ZrS2 (zirconium disulphide) (R-3m) | r²SCAN+rVV10 | bulk over shear modulus 1.87 | longitudinal sound speed 4.11 km/s | transverse sound speed 2.30 km/s | mean sound speed 2.56 km/s | Debye temperature 266 K | minimum lattice thermal conductivity 0.59 W/(m K)
FeH2C8O8F12 (P-1) | r²SCAN+U+rVV10 | bulk over shear modulus 2.40 | longitudinal sound speed 2.82 km/s | transverse sound speed 1.46 km/s | mean sound speed 1.63 km/s | Debye temperature 213 K | minimum lattice thermal conductivity 0.62 W/(m K)
Mn2Rh4GaAl (P4/mmm) | r²SCAN (remark: metallic, and in good metals electrons carry most of the heat) | bulk over shear modulus 2.23 | longitudinal sound speed 5.81 km/s | transverse sound speed 3.08 km/s | mean sound speed 3.44 km/s | Debye temperature 429 K | minimum lattice thermal conductivity 1.2 W/(m K)
ZrCo3Si2 (P6/mmm) | r²SCAN (remark: metallic, and in good metals electrons carry most of the heat) | bulk over shear modulus 1.52 | longitudinal sound speed 7.60 km/s | transverse sound speed 4.50 km/s | mean sound speed 4.98 km/s | Debye temperature 638 K | minimum lattice thermal conductivity 1.7 W/(m K)
MgFe3C (R-3m) | r²SCAN (remark: metallic, and in good metals electrons carry most of the heat) | bulk over shear modulus 1.57 | longitudinal sound speed 6.73 km/s | transverse sound speed 3.95 km/s | mean sound speed 4.38 km/s | Debye temperature 571 K | minimum lattice thermal conductivity 1.6 W/(m K)
Ca2PdZn3Ga4 (P-4m2) | r²SCAN (remark: metallic, and in good metals electrons carry most of the heat) | bulk over shear modulus 2.47 | longitudinal sound speed 4.28 km/s | transverse sound speed 2.19 km/s | mean sound speed 2.46 km/s | Debye temperature 275 K | minimum lattice thermal conductivity 0.68 W/(m K)
V6MnFe (I4/mmm) | r²SCAN (remark: metallic, and in good metals electrons carry most of the heat) | bulk over shear modulus 1.59 | longitudinal sound speed 5.79 km/s | transverse sound speed 3.38 km/s | mean sound speed 3.75 km/s | Debye temperature 477 K | minimum lattice thermal conductivity 1.3 W/(m K)
La5As4Te (Immm) | r²SCAN+rVV10 (remark: metallic, and in good metals electrons carry most of the heat) | bulk over shear modulus 1.68 | longitudinal sound speed 4.51 km/s | transverse sound speed 2.60 km/s | mean sound speed 2.88 km/s | Debye temperature 276 K | minimum lattice thermal conductivity 0.56 W/(m K)
ScHf3Pt4 (Pm) | r²SCAN (remark: metallic, and in good metals electrons carry most of the heat) | bulk over shear modulus 3.94 | longitudinal sound speed 3.89 km/s | transverse sound speed 1.69 km/s | mean sound speed 1.91 km/s | Debye temperature 215 K | minimum lattice thermal conductivity 0.58 W/(m K)
Ba4AuN (Cmcm) | r²SCAN (remark: metallic, and in good metals electrons carry most of the heat) | bulk over shear modulus 2.26 | longitudinal sound speed 2.17 km/s | transverse sound speed 1.15 km/s | mean sound speed 1.28 km/s | Debye temperature 110 K | minimum lattice thermal conductivity 0.21 W/(m K)
Ti2NbRu3 (P4/mmm) | r²SCAN (remark: metallic, and in good metals electrons carry most of the heat) | bulk over shear modulus 2.36 | longitudinal sound speed 6.37 km/s | transverse sound speed 3.31 km/s | mean sound speed 3.71 km/s | Debye temperature 449 K | minimum lattice thermal conductivity 1.2 W/(m K)
Mn2NiPtSb2 (R3m) | r²SCAN (remark: metallic, and in good metals electrons carry most of the heat) | bulk over shear modulus 2.63 | longitudinal sound speed 4.35 km/s | transverse sound speed 2.19 km/s | mean sound speed 2.45 km/s | Debye temperature 276 K | minimum lattice thermal conductivity 0.69 W/(m K)
Sn4Bi2Sb (R-3m) | r²SCAN+rVV10 (remark: metallic, and in good metals electrons carry most of the heat) | bulk over shear modulus 1.75 | longitudinal sound speed 3.23 km/s | transverse sound speed 1.84 km/s | mean sound speed 2.04 km/s | Debye temperature 195 K | minimum lattice thermal conductivity 0.40 W/(m K)
CoNi2RhIr (P21/m) | r²SCAN (remark: metallic, and in good metals electrons carry most of the heat) | bulk over shear modulus 2.11 | longitudinal sound speed 5.52 km/s | transverse sound speed 2.98 km/s | mean sound speed 3.32 km/s | Debye temperature 430 K | minimum lattice thermal conductivity 1.2 W/(m K)
CaMg3Ag4 (P4/mmm) | r²SCAN (remark: metallic, and in good metals electrons carry most of the heat) | bulk over shear modulus 2.36 | longitudinal sound speed 4.02 km/s | transverse sound speed 2.09 km/s | mean sound speed 2.34 km/s | Debye temperature 257 K | minimum lattice thermal conductivity 0.62 W/(m K)
C30H30Er2N2O16 (P-1) | r²SCAN+rVV10 | bulk over shear modulus 2.34 | longitudinal sound speed 4.13 km/s | transverse sound speed 2.15 km/s | mean sound speed 2.41 km/s | Debye temperature 337 K | minimum lattice thermal conductivity 1.0 W/(m K)